Task: estimate the HSE12 result for the (010) surface plane of monoclinic CsThS2F in #11 (thickness t = 8.4 Å).
Answer: theoretical smallest valence-to-conduction band gap at the same k-point 3.771 eV

Q: What does HSE12s give for a sheet of monoclinic Hf2PtSe3Te3 in #8 (number of layers: 1) (remark: doubtful: the cells may differ in a second way, such as a distortion that only some of them made, so their differences needn't come from the stated change)?
A: The theoretical smallest valence-to-conduction band gap at the same k-point is 0.902 eV.

Q: What does HISS give for rhombohedral LaOH in #166?
A: The theoretical smallest valence-to-conduction band gap at the same k-point is 5.345 eV.

Q: What does DFT-HSE06 give for the (100) surface plane of orthorhombic CsCaBr3 in #63 (thickness t = 8.6 Å)?
A: The theoretical smallest valence-to-conduction band gap at the same k-point is 4.546 eV.